Simulation summary

Q: What does transition-state theory on optB88-vdW//r2SCAN+rVV10 (no better than guessing on published processes) give for the initial uptake of MoF6 after the inhibitor aniline (100 Pa; a full layer wherever it stays) on bare W(110) vs. amorphous Si₃N₄, NH₂ and NH densities 4.3 and 4.3 nm⁻² (precursor at 10 Pa) (remark: r2SCAN+rVV10 missed its lab check on sticking probabilities; first steps on ideal surfaces, not a film's selectivity; one patch of a glass that a learned potential made; the slab has a lower form; this approach missed its lab check on selectivity; uptake on W(110) may be too high)?
A: The log10 of the W(110)/Si₃N₄ uptake rate ratio at 250 °C is 0.5 and the log10 of the W(110)/Si₃N₄ uptake rate ratio at 400 °C is 1.8.